First-principles data

titanium disilicide (TiSi2) in Fddd, orthorhombic, diffusion of interstitial vanadium, lattice constants ordered as a < b < c
functional: r2SCAN
Bader charge on V at the saddle point: 0.46 e
magnetic moment of V at the transition state: 0.37 Bohr magnetons
V_rel (saddle point): 20.4 Å^3
shortest V–Si separation in the transition-state geometry: 2.29 Å
shortest V–Ti separation in the transition-state geometry: 2.36 Å

V-for-W substitution in amorphous WSi2, site-averaged
functional: r2SCAN
remark: a learned potential made the glass
net Bader charge of V: 0.88 e
V Bader volume: 10.0 Å^3
on-site magnetic moment of V: 0 Bohr magnetons
first-neighbour distance of the V atom: 2.40 Å

titanium mononitride (TiN) in Fm-3m, cubic, diffusion of interstitial vanadium
functional: r2SCAN
Bader charge of V in the lowest-energy configuration: 0.94 e
local magnetic moment on V in the most stable configuration: 0 Bohr magnetons
ground-state relaxation volume: 19.4 Å^3
shortest V–N interatomic distance in the most stable configuration: 1.88 Å
shortest V–Ti interatomic distance in the most stable configuration: 1.94 Å

niobium nitride (Nb4N3) in I4/mmm, tetragonal, vacancy-assisted vanadium migration, substituting for Nb, as a complex with a vacant Nb site
functional: r2SCAN
Bader charge on V at the saddle point: 1.32 e
magnetic moment of V at the transition state: 1.43 Bohr magnetons
V_rel (saddle point): -5.3 Å^3
shortest V–N separation in the transition-state geometry: 2.13 Å
shortest V–Nb separation in the transition-state geometry: 2.77 Å

NbB2 in P6/mmm, V migration by the interstitial mechanism
functional: r2SCAN
Bader charge on V at the saddle point: 0.57 e
magnetic moment of V at the transition state: 0 Bohr magnetons
V_rel (saddle point): 19.7 Å^3
shortest V–B separation in the transition-state geometry: 2.00 Å
shortest V–Nb separation in the transition-state geometry: 2.08 Å

molybdenum mononitride (MoN) in Pnma, orthorhombic, vacancy-assisted vanadium migration, substituting for Mo, with an Mo vacancy partner, cell setting b < c < a
functional: r2SCAN
Bader charge on V at the saddle point: 1.48 e
magnetic moment of V at the transition state: 0.32 Bohr magnetons
V_rel (saddle point): -3.6 Å^3
shortest V–N separation in the transition-state geometry: 2.01 Å
shortest V–Mo separation in the transition-state geometry: 2.41 Å

cobalt disilicide (CoSi2) in Fm-3m, cubic, substitutional vanadium on the cobalt site
functional: r2SCAN
V Bader charge: 0.71 e
atomic magnetic moment of vanadium: 0 Bohr magnetons
relaxation volume: 6.9 Å^3
minimum V-Si distance: 2.33 Å

Mo2C in Pbcn, V migration by the vacancy mechanism, on Mo's site, paired with a vacancy of Mo, axes a < c < b
functional: r2SCAN
remark: a structure wasn't relaxed in its final electronic state
Bader charge on V at the saddle point: 1.16 e
magnetic moment of V at the transition state: 0 Bohr magnetons
V_rel (saddle point): -10.4 Å^3
shortest V–C separation in the transition-state geometry: 2.02 Å
shortest V–Mo separation in the transition-state geometry: 2.53 Å